First-principles data

gas-phase dissociation CuF(vtms)⁻ → Cu(vtms) + F⁻, vtms: vinyltrimethylsilane; ωB97M-V//ωB97X-D3(BJ) (remark: not checked against measurements); ΔE_diss(0 K): 2.96 eV
gas-phase dissociation MoCl4(OtBu)⁺ (rearranged) → MoCl4⁺ + OtBu; ωB97M-V//ωB97X-D3(BJ) (remark: not checked against measurements); ΔE_diss(0 K): 3.15 eV
the gas-phase dissociation WF5(OtBu)⁻ → WF5⁻ + OtBu; ωB97M-V//ωB97X-D3(BJ) (remark: not checked against measurements); ΔE_diss(0 K): 4.08 eV
gas-phase dissociation Si(OH)2(OEt)⁺ → Si(OH)(OEt) + OH⁺; ωB97M-V//ωB97X-D3(BJ) (remark: not checked against measurements); ΔE_diss(0 K): 9.94 eV
CBr3I⁻(g) → CBr3(g) + I⁻(g); ωB97M-V//ωB97X-D3(BJ) (remark: not checked against measurements); ΔE_diss(0 K): 0.49 eV
SnH2(NH2)⁺ + H dissociation pathway of isolated SnH3(NH2)⁺; ωB97M-V//ωB97X-D3(BJ) (remark: not checked against measurements); ΔE_diss(0 K): 1.23 eV
SF2⁺ + F dissociation pathway of isolated SF3⁺; ωB97M-V//ωB97X-D3(BJ) (remark: not checked against measurements); ΔE_diss(0 K): 4.17 eV
gas-phase dissociation Mg(OH)(OMe)⁺ → Mg(OH)⁺ + OCH3; ωB97M-V//ωB97X-D3(BJ) (remark: not checked against measurements); ΔE_diss(0 K): 2.17 eV
gas-phase dissociation Ru(allyl)⁻ → Ru⁻ + allyl; ωB97M-V//ωB97X-D3(BJ) (remark: not checked against measurements; a ground state's spin is unsure; spin-contaminated; lacks the spin-orbit correction; an atom's spin-orbit lowering may be too small); ΔE_diss(0 K): 2.15 eV
F⁺ elimination from SnFI3⁺ in vacuum to yield SnI3; ωB97M-V//ωB97X-D3(BJ) (remark: not checked against measurements); ΔE_diss(0 K): 12.32 eV
the gas-phase dissociation Ge(OEt)2⁺ (rearranged) → Ge(OEt)⁺ + OEt; ωB97M-V//ωB97X-D3(BJ) (remark: not checked against measurements; a structure keeps a stray imaginary mode); ΔE_diss(0 K): 1.64 eV
SiFClBrI⁻(g) → SiFClBr(g) + I⁻(g); ωB97M-V//ωB97X-D3(BJ) (remark: not checked against measurements); ΔE_diss(0 K): 1.45 eV